DFT-HSE06 run on (110)-oriented Ge₂STe surface in No. 11, 9.9 Å film finished: calculated VBM–CBM gap = 1.20 eV
WC run on Ge3Si in I-42d, neutral Si interstitial, 64-atom cell, Ge-rich (remark: doubtful: it includes the strain energy of another functional's geometry) finished: defect formation energy = 3.58 eV
DFT-r2SCAN run on Sc5Te3 in P63/mcm, Mo substituting for Sc (5-fold site), 1 in 20 finished: lattice constant a = 8.524 angstrom, c-axis lattice parameter = 5.770 angstrom, average nearest-neighbor distance at the 5-coordinate dopant site = 2.838 angstrom, volume change per atom = -0.943 %
DFT-PBEsol run on (100)-oriented Hf₃Si surface in No. 139, 8.2 Å film finished: near-Fermi-level density of states (DOS, window half-width ≈ 0.2 eV) = 1.146 states/eV per atom